DFT results

According to r2SCAN, MgCN2 in R-3m, No. 166 has a volumetric mass density of 2.47 g cm⁻³, an E_compound − E_competing phases of -317 meV atom⁻¹ and a cohesive energy per atom of 5.48 eV/atom.
At the r2SCAN level, MgGeSb2 in I-42d, No. 122 shows a volumetric mass density of 4.50 g cm⁻³, an E_compound − E_competing phases of 74 meV atom⁻¹ and a cohesive energy per atom of 2.80 eV/atom.
According to r2SCAN+rVV10, Rb3Cr2Se4 in C2/c, No. 15 has a volumetric mass density of 3.97 g cm⁻³, an E_compound − E_competing phases of 68 meV atom⁻¹ and a cohesive energy per atom of 3.35 eV/atom.
According to r2SCAN+rVV10, Ca3Pm3TlSnN2 in R-3m, No. 166 has a volumetric mass density of 6.32 g cm⁻³, an E_compound − E_competing phases of 6 meV atom⁻¹ and a D(EF) of 0.06 per eV per atom.
According to r2SCAN+rVV10, Ni2SeS in Pbcm, No. 57 has a volumetric mass density of 6.37 g cm⁻³, an E_compound − E_competing phases of 10 meV atom⁻¹ and a cohesive energy per atom of 4.32 eV/atom.
At the r2SCAN+rVV10 level, Te2S in Cm, No. 8 shows a volumetric mass density of 5.43 g cm⁻³ and a cohesive energy per atom of 2.65 eV/atom.
According to r2SCAN, LiLuO2 in Pnma has a volumetric mass density of 7.53 g cm⁻³, an E_compound − E_competing phases of -27 meV atom⁻¹ and a cohesive energy per atom of 6.04 eV/atom.
At the r2SCAN level, Sc2RhO5 in C2/m, No. 12 shows a volumetric mass density of 4.92 g cm⁻³, an E_compound − E_competing phases of 73 meV atom⁻¹, a cohesive energy per atom of 6.16 eV/atom and a D(EF) of 0.05 per eV per atom.
According to r2SCAN+rVV10, GaNbWS5 in P3, No. 143 has a volumetric mass density of 5.29 g cm⁻³, an E_compound − E_competing phases of 88 meV atom⁻¹, a cohesive energy per atom of 5.13 eV/atom and a D(EF) of 0.19 per eV per atom.
At the r2SCAN level, Sc2ZrTaN5 in P6_3/mmc, No. 194 shows a volumetric mass density of 6.51 g cm⁻³, an E_compound − E_competing phases of 135 meV atom⁻¹, a cohesive energy per atom of 6.76 eV/atom and a D(EF) of 0.10 per eV per atom.
At the PBEsol level, CsMoO3F in P-42_1m, No. 113 shows a volumetric mass density of 5.01 g cm⁻³ and an E_compound − E_competing phases of -1 meV atom⁻¹.
At the r2SCAN level, Na3Os2Sb5 in P1, No. 1 shows a volumetric mass density of 6.80 g cm⁻³, an E_compound − E_competing phases of 189 meV atom⁻¹ and a cohesive energy per atom of 3.32 eV/atom.
At the r2SCAN+rVV10 level, PmScSiO5 in P2_1/c, No. 14 shows a volumetric mass density of 5.11 g cm⁻³ and an E_compound − E_competing phases of 21 meV atom⁻¹.
According to r2SCAN+U, YNiO(BO3) in Pnma, No. 62 has a volumetric mass density of 4.72 g cm⁻³ and an E_compound − E_competing phases of 113 meV atom⁻¹.
At the r2SCAN level, PdAgGa2 in P4/mmm shows a volumetric mass density of 9.36 g cm⁻³, an E_compound − E_competing phases of 126 meV atom⁻¹, a cohesive energy per atom of 3.38 eV/atom and a D(EF) of 0.29 per eV per atom.
At the r2SCAN level, CrFeGe in Pbcm, No. 57 shows a volumetric mass density of 7.29 g cm⁻³, an E_compound − E_competing phases of 81 meV atom⁻¹, a cohesive energy per atom of 3.97 eV/atom and a D(EF) of 0.35 per eV per atom.
At the r2SCAN+U level, MnSn2O6 in P4_2/mnm, No. 136 shows a volumetric mass density of 6.43 g cm⁻³ and an E_compound − E_competing phases of 35 meV atom⁻¹.
At the r2SCAN level, Ta2VN5 in Pbca shows a volumetric mass density of 8.22 g cm⁻³, an E_compound − E_competing phases of 102 meV atom⁻¹ and a cohesive energy per atom of 6.65 eV/atom.
At the r2SCAN+rVV10 level, NiZnAs in F-43m, No. 216 shows a volumetric mass density of 7.56 g cm⁻³, a cohesive energy per atom of 3.48 eV/atom and a D(EF) of 0.443 per eV per atom.
According to r2SCAN, Cr2Mn3H5 in P-3m1 has a volumetric mass density of 6.07 g cm⁻³, an E_compound − E_competing phases of 47 meV atom⁻¹, a cohesive energy per atom of 2.82 eV/atom and a D(EF) of 0.47 per eV per atom.
At the r2SCAN+rVV10 level, Ta2VBi in P4/mmm, No. 123 (spin polarization neglected) shows a volumetric mass density of 12.95 g cm⁻³, a cohesive energy per atom of 6.04 eV/atom and a D(EF) of 0.975 per eV per atom.
According to r2SCAN, Ac2PdSiO6 in P2_1/c, No. 14 has a volumetric mass density of 7.45 g cm⁻³ and a cohesive energy per atom of 6.22 eV/atom.
At the r2SCAN level, Pt2Au2IrO5 in Pmn2_1, No. 31 shows a volumetric mass density of 13.97 g cm⁻³, an E_compound − E_competing phases of 79 meV atom⁻¹, a cohesive energy per atom of 4.45 eV/atom and a D(EF) of 0.34 per eV per atom.
At the r2SCAN level, Ba6MgHf3RuOsO18 in Pm, No. 6 shows a volumetric mass density of 7.83 g cm⁻³ and a cohesive energy per atom of 6.27 eV/atom.